Calculated properties

Calculations on the (010) SnPd surface (Pnma, orthorhombic) (slab thickness = 7.9 Å) with PBEsol yield a surface energy of 1.25 J/m².